Calculations on NbOs3 (Pm-3m) with r2SCAN yield a density of states within about 0.2 eV of the Fermi energy of 0.997 states/eV per atom, a Fermi-surface average of v_F of 5.119 10⁵ m/s, a G_H of 180.1 GPa, a Hill-averaged Young's modulus of 460.1 GPa, a stiffness matrix element C12 of 255.4 GPa and a stiffness matrix element C44 of 218.8 GPa.
With r2SCAN, we obtain for UAg2Si2 (I4/mmm) a cell volume per atom of 18.7 A^3/atom.
With MS1, we obtain for Sc3Co4Hg (R-3m) (constrained to the Sc3Co4Zn lattice) a density of states within about 0.2 eV of the Fermi energy of 0.495 states/eV per atom.
Calculations on La2GeBr2 (P-3m1) with PET-OMAD-S+D3(BJ) (machine-learned potential) (remark: doubtful: it relaxed to a cell whose proportions differ from the given one's by over 8%) yield a cell volume per atom of 30.0 A^3/atom.